{"formula": "In on Hf's site near the interface of amorphous HfO2 on amorphous In3GaZn2O8", "case": "0.7 Å into the amorphous HfO2 from interface 2, at a site bonded to 8 O", "xc": "r2SCAN", "remark": "one site in one model; a metastable level in HSE06; the glass itself may hold the carrier; includes a wider rearrangement of the stack; involves a charge at which the stack's own anions bond to each other; the same calculation in HSE06 missed its lab check", "(+1/0) charge transition level above the a-In3GaZn2O8 VBM [eV]": 0.02}
{"formula": "interstitial O near the a-Al2O3/a-In3GaZn2O8 interface", "case": "2.8 Å inside amorphous In3GaZn2O8 from interface 1, coordinated by 1 In, 1 O and 1 Zn in the +2 charge state and by 1 Al, 2 In and 1 Zn in the -2 state", "xc": "HSE06", "remark": "one site in one model; the glass itself may hold the carrier; not converged with the cell's size; its depth differs with its charge; this method missed its lab check", "(0/-2) charge transition level above the a-In3GaZn2O8 VBM [eV]": 1.61, "separation between the amorphous In3GaZn2O8 conduction-band edge and the 0/-2 trap level, EC − Et [eV]": 0.66, "(0/-2) charge transition level above the a-Al2O3 VBM [eV]": 1.45, "separation between the amorphous Al2O3 conduction-band edge and the 0/-2 trap level, EC − Et [eV]": 3.99}